| Crystal | Space group | Functional | Result |
|---|---|---|---|
| Mg<sub>2</sub>Pt<sub>3</sub>Sb | R-3m, rhombohedral | r2SCAN | mean Bader basin volume (Mg) 6.6 Å³; mean Bader basin volume (Pt) 25.2 Å³; mean Bader basin volume (Sb) 20.0 Å³ |
| TiTaF | Cm, monoclinic | r2SCAN+rVV10 | mean Bader basin volume (Ti) 11.1 Å³; mean Bader basin volume (Ta) 19.9 Å³; mean Bader basin volume (F) 12.9 Å³ |
| Heusler YCu<sub>2</sub>In | Fm-3m, cubic | r2SCAN | mean Bader basin volume (Y) 14.9 Å³; mean Bader basin volume (Cu) 17.6 Å³; mean Bader basin volume (In) 21.7 Å³ |
| Cs<sub>2</sub>RuBr<sub>6</sub> | Fm-3m, cubic | r2SCAN+rVV10 | mean Bader basin volume (Cs) 35.6 Å³; mean Bader basin volume (Ru) 14.0 Å³; mean Bader basin volume (Br) 34.9 Å³ |
| ScTiIrCu | F-43m, cubic | r2SCAN | mean Bader basin volume (Sc) 9.8 Å³; mean Bader basin volume (Ti) 10.3 Å³; mean Bader basin volume (Ir) 26.4 Å³; mean Bader basin volume (Cu) 16.0 Å³ |
| LiTeI<sub>4</sub> | Cccm, orthorhombic | r2SCAN+rVV10 | mean Bader basin volume (Li) 4.2 Å³; mean Bader basin volume (Te) 26.1 Å³; mean Bader basin volume (I) 46.9 Å³ |
| NH4AuI3 | P-1 | r2SCAN+rVV10 | mean Bader basin volume (N) 15.7 Å³; mean Bader basin volume (H) 3.4 Å³; mean Bader basin volume (Au) 24.9 Å³; mean Bader basin volume (I) 45.3 Å³ |
| IrPdAl2 | Fm-3m | r2SCAN | mean Bader basin volume (Ir) 26.3 Å³; mean Bader basin volume (Pd) 19.0 Å³; mean Bader basin volume (Al) 5.0 Å³ |
| CH14CoN11O7 | I41md | r2SCAN+rVV10 | mean Bader basin volume (Co) 7.6 Å³; mean Bader basin volume (C) 6.0 Å³; mean Bader basin volume (O) 15.3 Å³; mean Bader basin volume (N) 11.4 Å³; mean Bader basin volume (H) 2.8 Å³ |
| PtAgAu<sub>2</sub> | P4/mmm, tetragonal | r2SCAN | mean Bader basin volume (Pt) 16.8 Å³; mean Bader basin volume (Ag) 15.5 Å³; mean Bader basin volume (Au) 17.4 Å³ |
| Ta<sub>4</sub>GaC<sub>2</sub>P | P-6m2, hexagonal | r2SCAN | mean Bader basin volume (Ta) 12.8 Å³; mean Bader basin volume (Ga) 19.2 Å³; mean Bader basin volume (C) 11.4 Å³; mean Bader basin volume (P) 17.6 Å³ |
| K<sub>2</sub>Ca<sub>3</sub>Si<sub>3</sub>O<sub>10</sub> | P-1, triclinic | r2SCAN | mean Bader basin volume (K) 18.1 Å³; mean Bader basin volume (Ca) 12.0 Å³; mean Bader basin volume (Si) 2.8 Å³; mean Bader basin volume (O) 16.4 Å³ |
| C<sub>10</sub>H<sub>22</sub>I<sub>2</sub>N<sub>10</sub>NiS<sub>2</sub> | P-1, triclinic | r2SCAN+rVV10 | mean Bader basin volume (Ni) 9.1 Å³; mean Bader basin volume (C) 10.1 Å³; mean Bader basin volume (N) 12.5 Å³; mean Bader basin volume (H) 5.3 Å³; mean Bader basin volume (S) 24.4 Å³; mean Bader basin volume (I) 56.1 Å³ |
| Ta4Nb4Au | I4/mmm | r2SCAN | mean Bader basin volume (Ta) 17.7 Å³; mean Bader basin volume (Nb) 17.0 Å³; mean Bader basin volume (Au) 22.4 Å³ |
| Ba<sub>3</sub>Zn<sub>10</sub>In | Immm, orthorhombic | r2SCAN | mean Bader basin volume (Ba) 25.9 Å³; mean Bader basin volume (Zn) 20.9 Å³; mean Bader basin volume (In) 27.2 Å³ |
| LaSbO4 | P21/c | r2SCAN | mean Bader basin volume (La) 19.3 Å³; mean Bader basin volume (Sb) 9.1 Å³; mean Bader basin volume (O) 15.2 Å³ |